{"compound": "reaction Zr(CH3CH(CH2)CH3)Cl3* → Zr(CH3C(CH2)CH3)Cl3* + H* on Al-terminated D023-ZrAl3(110)", "method": "harmonic transition-state theory on rev-vdW-DF2", "remark": "this method missed its lab check on barriers; the barrier may be too low, as DFT didn't follow the whole path", "log10 of the forward rate constant in s⁻¹ (200 °C)": 9.0, "log10 of the forward rate constant in s⁻¹ (300 °C)": 9.7, "log10 of the forward rate constant in s⁻¹ (400 °C)": 10.2, "log10 of the backward rate constant in s⁻¹ (300 °C, per site at unit coverages)": 9.0}
{"compound": "oxygen interstitial (O_i) in a-In-Ga-Zn-O with In:Ga:Zn = 3:2:1", "system": "at a site where it rests at charge 0 as a peroxide ion, with O bonded to Ga at 1.89 Å, Ga at 2.06 Å, and O bonded to Ga at 2.08 Å, In at 2.15 Å, In at 2.34 Å", "method": "HSE06 (relaxed in HSE06)", "remark": "a learned potential made the glass; not checked against measurements, and a related check on crystals missed; one site in one model", "effective correlation energy U [eV]": -0.81}
{"compound": "reaction AlH3(N(CH3)3)* → AlH2(N(CH3)3)* + H* on Al/Ni-terminated NiAl(110) precovered with 3.0 (EtCp) per nm²", "system": "1.64 nm² cell", "method": "harmonic transition-state theory on optB88-vdW//rev-vdW-DF2", "remark": "the same calculation in rev-vdW-DF2 missed its lab check on clean surfaces' barriers; any barrier to entering the layer is left out; may be too fast, as any rise to the separated fragments isn't counted", "log10 of the reaction probability per collision from the gas (300 °C, if the layer doesn't block it)": 0.0}
{"compound": "SiH2I adsorbed on the Si-terminated C54-TiSi2(111) surface precovered with 8.8 Si atoms/nm²", "system": "1.36 nm² cell", "method": "r2SCAN+rVV10//rev-vdW-DF2", "remark": "the same calculation in rev-vdW-DF2 missed its lab check on clean surfaces", "formation energy (against SiH4(g), HI(g) and H2(g)) [eV]": -1.51, "change in adsorption energy from the clean surface (positive if weaker) [eV]": -0.04}